Calculations on ScCo2Ga4 in R-3m, no. 166 (in the unit cell of ScIr2Ga4) with optPBE-vdW yield an electronic density of states near the Fermi level (within about 0.2 eV) of 0.754 states/eV per atom.